Computed values

α-cristobalite SiO2(101) surface with a single-silanol density of 4.9 nm⁻², reaction O-Hf(NEtMe)3* + H2O2 → O-Hf(NEtMe)2(OOH)* + HNEtMe (co-reactant's ligand exchange; following O-H* + Hf(NEtMe)4 → O-Hf(NEtMe)3* + HNEtMe; the grafted Hf is bonded to one O and one OH of the surface), 1.63 nm² slab cell
functional: r2SCAN+rVV10
lower bound on the transition state's imaginary frequency: 317 cm-1

WSi2 (I4/mmm), free-standing 0.78 nm thick (001) film, 6 atomic layers, both faces Si-terminated and cut 1.29 Å above the next W layer
functional: r2SCAN
remark: not checked against measurements
excess energy over the bulk crystal (0 K): 0.561 eV/atom
excess energy per nominal surface area (0 K): 2.61 J/m²

amorphous multicomponent oxide with In, Ga and Zn cations in a mole ratio of 1:3:6, O atom (bonded to 2 Ga and 2 Zn; 2.69 Å from the defect) at interstitial H (charge +1; as a hydroxyl; nearest metals Zn at 2.2 Å, Zn at 2.4 Å, Zn at 2.4 Å, Ga at 2.6 Å and Zn at 2.8 Å)
functional: HSE06 on r2SCAN geometries
remark: such values missed their lab check; a learned potential made the glass; includes a lasting rearrangement of the glass
quadrupole coupling C_Q of ¹⁷O: -2.96 MHz

gas-phase dissociative ionization e⁻ + SiEtF2 → SiF2⁺ + C2H5 + 2 e⁻
functional: CCSD(T)//ωB97X-D3(BJ)
remark: not checked against measurements
thermochemical threshold energy at 0 K: 12.36 eV

gas-phase dissociation InH2(NEt2) → InH(NEt2) + H
functional: CCSD(T)//ωB97X-D3(BJ)
remark: not checked against measurements
bond dissociation energy at 0 K: 3.04 eV

a free-standing (110) film of 10 cation layers cut from rock salt (Fm-3m) GaN, bare
functional: r2SCAN+rVV10
remark: not checked against measurements; it may have no barrier to the lower form; only metastable
mean bond length of N bound to 4 cations (at the surface): 2.04 Å
mean Bader charge of N bound to 4 cations (at the surface): -1.46 e

amorphous In-Zn-O with In:Zn = 5:1, In atom (bonded to 5 O; 2.15 Å from the defect) at an O vacancy (charge +2; the missing O was bonded to 4 In; nearest metals In at 2.1 Å, In at 2.2 Å, In at 2.3 Å, In at 2.3 Å and In at 3.4 Å)
functional: r2SCAN
remark: not checked against measurements; a learned potential made the glass; includes a lasting rearrangement of the glass; without the cell's charged background, about 0.2 eV higher per unit of positive charge; with the core hole its sign may differ
initial-state In 1s binding-energy shift (relative to its element's mean in the defect-free film): 0.22 eV
initial-state In 1s binding-energy shift (relative to the same atom without the defect): 0.16 eV

clean Cu(111), reaction RuO4 → RuO4* (between the inhibitors) at a full inhibitor layer of 1-hexyne (bound by BuCCH → C6H9* + ½ H2; 6.1 per nm²), lateral cell area: 1.48 nm²
functional: r2SCAN+rVV10
remark: not checked against measurements; the adsorbed precursor is ionized, so this holds only at about one per cell; the inhibitors move aside, over an unknown barrier; the top may be a constrained point on the way into the layer
activation barrier (from the adsorbed state): 1.05 eV

silicon (Si), W on a lattice site, neutral charge state, spin magnetic moment 2 μB
functional: PBEsol (partly with r2SCAN force constants) + T-matrix
remark: not checked against measurements; leaves out scattering by the defect's spin or reorientation; from a small supercell, whose images affect the defect strongly
resonant phonon-scattering frequency: 1.8 THz

amorphous In-Ga-O with In:Ga = 3:1, O atom (bonded to 4 In; 3.38 Å from the defect) at interstitial H (charge -1; as H on metal; nearest metals In at 1.8 Å, In at 2.2 Å, In at 2.5 Å, In at 3.0 Å and In at 3.1 Å)
functional: r2SCAN
remark: not checked against measurements; a learned potential made the glass; usually not the lowest form at this charge; without the cell's charged background, about 0.2 eV higher per unit of positive charge; with the core hole its sign may differ
initial-state O 1s binding-energy shift (relative to its element's mean in the defect-free film): 0.40 eV
initial-state O 1s binding-energy shift (relative to the same atom without the defect): -0.01 eV

polar dissociation of an isolated RuH2F2 molecule to RuHF2⁺ and H⁻ by electron impact
functional: PBE0-D3(BJ)//ωB97X-D3(BJ)
remark: not checked against measurements
thermochemical threshold energy at 0 K: 12.27 eV

amorphous multicomponent oxide with In, Ga and Zn cations in a mole ratio of 1:4:1, Ga atom (bonded to 5 O; 2.84 Å from the defect) at an O vacancy (charge 0; the missing O was bonded to 3 Ga; nearest metals Ga at 1.6 Å, Ga at 1.7 Å, Ga at 2.4 Å, Ga at 2.8 Å and Ga at 3.2 Å)
functional: r2SCAN
remark: such values missed their lab check; a learned potential made the glass
quadrupole coupling C_Q of ⁷¹Ga: -16.0 MHz
field-gradient asymmetry η: 0.62

10-cation-layer unsupported (001) slab of anatase TiO2 (space group I41/amd), pristine surface
functional: one-shot HSE06 on r2SCAN+rVV10 orbitals and geometries
remark: not checked against measurements
surface energy (mean of both faces): 1.08 J/m²

CH3 adsorbate layer on the Si termination of C49-TiSi2(021) (axis convention a < c < b), simulation cell of 1.36 nm² in the surface plane
functional: r2SCAN+rVV10//rev-vdW-DF2
remark: not checked against measurements
mean adsorption energy per adsorbate (negative if bound) (0.7 per nm²): -2.68 eV
mean adsorption energy per adsorbate (negative if bound) (3.7 per nm²): -2.50 eV
mean adsorption energy per adsorbate (negative if bound) (5.2 per nm²): -2.44 eV
mean adsorption energy per adsorbate (negative if bound) (7.4 per nm²): -2.33 eV
mean adsorption energy per adsorbate (negative if bound) (8.8 per nm²): -2.17 eV

gas-phase dissociation IrCp(CO)(CNMe)⁻ → IrCp(CO)⁻ + CNMe, CNMe: methyl isocyanide
functional: ωB97M-V//ωB97X-D3(BJ)
remark: not checked against measurements; the ion is at best metastable; a dipole-bound anion wouldn't show in this basis
dissociation energy at 0 K: 1.15 eV

amorphous multicomponent oxide with In, Ga and Zn cations in a mole ratio of 2:1:1, Ga atom (bonded to 4 O; 3.83 Å from the defect) at an O vacancy holding one H (charge +1; as H on metal; the missing O was bonded to 2 In and 2 Zn; nearest metals Zn at 2.0 Å, In at 2.2 Å, In at 2.2 Å, Zn at 2.5 Å and Zn at 3.5 Å)
functional: HSE06 on r2SCAN geometries
remark: such values missed their lab check; a learned potential made the glass
quadrupole coupling C_Q of ⁷¹Ga: -20.5 MHz